Computed values

1. CuSi2P3 in Imm2: PBEsol B_0 105 GPa
2. Ca3AlAsO3 in P63/mmc: r2SCAN+D4 calculated energy gap 1.4 eV
3. Ca3Ga3Si2TaO14 in P321: LDA (remark: doubtful: it includes the strain energy of another functional's geometry) enthalpy of formation -3.0 eV atom⁻¹
4. SnFCl in P4/nmm: GW (G0W0@HSE06) calculated minimum direct energy gap 4.751 eV
5. Ga3AlAs2Sb2 in Pmm2: r2SCAN (remark: without LO-TO splitting) highest optical phonon frequency at Γ 355 cm⁻¹
6. Tl2HgSiSe4 in I-42m: PBEsol enthalpy of formation -0.2 eV atom⁻¹
7. In4P3As in P3m1: HISS calculated energy gap 1.4 eV
8. MgFe2O3 in C2/m: AM05 (remark: not the ground state) net magnetic moment μ 0.0 μ_B/atom